First-principles data

Q: What does AM05 give for the Ba_La defect in cubic LaIn3 [Pm-3m] (1 in 8)?
A: The density of states within about 0.4 eV of the Fermi level is 0.483 states/eV per atom.

Task: estimate the PBEsol result for Au2PdIn [P4/mmm].
Answer: density of states within about 0.4 eV of the Fermi level 0.390 states/eV per atom